[HSE06-D3(BJ)//r2SCAN+rVV10] defective α-AlF3(01-12) surface with one AlF3 added as an ad-unit, reaction Al* + 3 F* + 2 Al(CH3)3(g) → 3 AlF(CH3)2(g) at the added Al atom (originally bonded to 5 F), 1.92 nm² cell (remark: r2SCAN+rVV10 missed its lab check on which materials etch): overall reaction energy per atom removed = 2.65 eV